Q: What does GGA-PBE give for Ga4AlSbAs4 (Cm)?
A: The energy relative to the composition-weighted average of Ga4AlSb5 and Ga4AlAs5 in their Imm2 forms is 8.889 meV atom⁻¹.